First-principles data

HSE06 run on Sc4In3N7 (I4/mmm), I4/mmm site ordering, fraction of unlike pairs = 38% finished: energy of formation = -1.1 eV/atom
PBEsol run on Al2PSb (P1) finished: energy of formation = -0.3 eV/atom
rVV10 run on CBrN (P4/nmm) finished: energy of formation = 0.3 eV/atom; vs measured: CBrN (Pmmn): formation enthalpy = 33.58 kcal/mol (298 K)
r2SCAN run on YLuIn2Al4 (P4/mmm) finished: energy of formation = -0.4 eV/atom
PBEsol run on WSiO4 (Pmmm), Pmm2 site ordering, fraction of unlike pairs = 50% finished: energy of formation = -2.2 eV/atom
PET-MAD-S 1.6 (machine-learned potential) run on SrCu2PbSb2 (P-3m1) finished: energy of formation = -0.4 eV/atom
rVV10 run on C3H3BrN2Se3 (P21/m) finished: energy of formation = 0.2 eV/atom
r2SCAN+D3(BJ) run on HgF (Fm-3m) finished: energy of formation = -0.9 eV/atom; vs measured: Hg2F2 (I4/mmm): formation enthalpy = -485 kJ/mol (298 K)